Simulation summary

| Compound | Symmetry | Case | Functional | E_form [eV] |
|---|---|---|---|---|
| MgFeO2 | P21/c | neutral Fe vacancy, Fe-rich | r2SCAN+U | 1.04 |
| Hf1 Mg1 N3 Sc1 | C2/m | neutral vacant nitrogen site (VN), N-rich chemical potentials | DFT (r2SCAN) | 3.65 |
| Bi2 Hf1 O4 S1 | P4/mmm | neutral vacant bismuth site (VBi), Bi-rich chemical potentials | DFT (r2SCAN) | 3.23 |
| Ag1 Cd2 S2 Se2 Tl1 | Fmm2 | neutral vacant silver site (VAg), Ag-rich chemical potentials | DFT (r2SCAN) | 1.17 |
| BaSb2Te4 | Pnma | neutral Sb vacancy, Sb-rich | r2SCAN+rVV10 | 1.35 |
| Pd1 S3 Th1 | Pnma | neutral vacant sulfur site (VS), S-rich chemical potentials | r2SCAN+rVV10 | 2.31 |
| ScTi3Ni3Pt9 | P4/mmm | neutral Ni vacancy, Ni-rich | DFT (r2SCAN) | 1.55 |
| KCu3WS4 | P21 | neutral Cu vacancy, Cu-rich | DFT (r2SCAN) | 1.02 |
| O11 Ta2 Te2 | P21/c | neutral vacant oxygen site (VO), O-rich chemical potentials | DFT (r2SCAN) | 2.36 |
| CoPt2Cu | P4/mmm | neutral Co vacancy, Co-rich | DFT (r2SCAN) | 1.61 |
| ordered Zn2Ga0.5Al2.5Se6 | P1 | neutral vacant zinc site (VZn), Zn-rich chemical potentials | r2SCAN+rVV10 | 2.90 |
| Al4 Hf1 La8 O24 Sc3 | P4/m | neutral vacant oxygen site (VO), O-rich chemical potentials | DFT (r2SCAN) | 6.60 |
| stillwellite-type BaBPO5 | - | neutral vacant boron site (VB), B-rich chemical potentials | DFT (r2SCAN) | 9.19 |
| HfAuGa | P63mc | neutral Ga vacancy, Ga-rich | DFT (r2SCAN) | 2.43 |
| Ba3Ir2Ga3 | Cmcm | neutral Ga vacancy, Ga-rich | DFT (r2SCAN) | 1.48 |
| F6 Sb1 Te2 | P-1 | neutral vacant tellurium site (VTe), Te-rich chemical potentials | r2SCAN+rVV10 | 1.04 |
| N16 O9 W1 Zr15 | R3 | neutral vacant nitrogen site (VN), N-rich chemical potentials | DFT (r2SCAN) | 1.14 |
| Fe5 Mn1 Si4 | Cmcm | neutral vacant iron site (VFe), Fe-rich chemical potentials | DFT (r2SCAN) | 0.67 |
| Cr2GeC | Pmmn | neutral Ge vacancy, Ge-rich | DFT (r2SCAN) | 0.25 |
| Hg1 In2 S2 Se2 | F-43m | neutral vacant indium site (VIn), In-rich chemical potentials | r2SCAN+rVV10 | 3.88 |
| Sr3B2N4 | Pm-3m | neutral N vacancy, N-rich | r2SCAN+rVV10 | 3.52 |
| As1 Ca4 La1 Se4 | I4/m | neutral vacant selenium site (VSe), Se-rich chemical potentials | r2SCAN+rVV10 | 5.23 |
| As2 S7 Sr10 | P21/c | neutral vacant sulfur site (VS), S-rich chemical potentials | DFT (r2SCAN) | 5.18 |
| B-Ta2O5 | - | neutral vacant oxygen site (VO), O-rich chemical potentials | DFT (r2SCAN) | 6.63 |